Task: estimate the r²SCAN ΔSCF result for the vacancy-F pair (V_Ca–F_i) in fluorite calcium difluoride (charge -1, atom: Ca with 8 F at 2.22 to 2.74 Å, 3.7 Å from the defect) (remark: such values missed their lab check, which had only other elements).
Answer: Ca 2p XPS chemical shift relative to the defect-free host -0.44 eV, initial-state term of ΔE_B(Ca 2p) (defective minus perfect crystal) -0.40 eV and final-state contribution to the Ca 2p core-level shift relative to the perfect crystal -0.04 eV